| Formula | Space group | System | Functional | Electron effective mass [mₑ] |
|---|---|---|---|---|
| ScIn$_{3}$GaN$_{5}$ | Imm2 | - | HISS | 0.20 |
| HgGa$_{4}$P$_{4}$Se | R3m | - | optB88-vdW | 0.08 |
| Cs$_{2}$SnBrCl$_{3}$I$_{2}$ | Fmm2 | - | hybrid DFT (HSE06) | 0.46 |
| CdHg$_{2}$ZnS$_{4}$ | I$\bar{4}$2m | - | DFT (PBEsol) | 0.05 |
| Cd4AsSe2I | I-4 | - | HLE17 | 0.12 |
| ordered MoS$_{0.6}$Se$_{1.4}$ | Cm | nanosheet, 1 ML | DFT (LDA) | 0.50 |
| ScSb$_{3}$Se$_{4}$Te$_{2}$ | Pm | - | r2SCAN+D3(BJ) | 0.36 |
| Li$_{2}$AcBS$_{4}$ | I$\bar{4}$2m | - | hybrid DFT (HSE06) | 0.43 |